DFT results

compound & symmetry & system & lab value & functional & remark & result \\
\hline
ZnHfSb$_2$ & #160 & - & - & GGA-PBE & - & lattice constant a 4.519 Å; c lattice constant 21.83 Å \\
MgCdGa$_2$Al$_2$O$_8$ & #44 & - & - & r2SCAN meta-GGA & - & lattice constant a 5.856 Å; lattice parameter b 5.978 Å; c lattice constant 8.393 Å \\
FeOCl-type zirconium nitride bromide & - & 2D sheet, layer number N = 1 & - & r2SCAN+D3(BJ) & - & ionization energy 6.71 eV \\
Mg2AsH & P4/mmm & Te substituting for As, 1 in 8 & - & PBE+D4 & - & near-Fermi-level density of states (DOS, window half-width ≈ 0.4 eV) 0.064 states/eV per atom \\
(1 0 0) AgIn surface & #12 & 12.2-Å-thick slab & - & DFT-LDA & doubtful & near-Fermi-level density of states (DOS, window half-width ≈ 0.2 eV) 0.324 states/eV per atom \\
B2 ScAg & Pm-3m & - & a = 3.412 Å (CsCl type, 298 K) & r2SCAN meta-GGA & - & lattice constant a 3.417 Å \\
Ru$_2$Br$_3$I$_3$ & #38 & Te at the I position (Te$_{I}$) (site 2 of 2), 16.7% Te substitution & - & GGA-PBE & - & near-Fermi-level density of states (DOS, window half-width ≈ 0.4 eV) 0.706 states/eV per atom \\
HfWN$_2$O$_2$ & #7 & - & - & GGA-PBEsol & - & average volume per atom 10.8 A^3/atom \\